Computed values

Task: estimate the r²SCAN+rVV10 result for Ba3Se4I2 (space group C2/c).
Answer: electron m* at 23° relative to [101] 0.45 m_e, me* along b 1.1 m_e and electron m* at 10° relative to [10−1] 36 m_e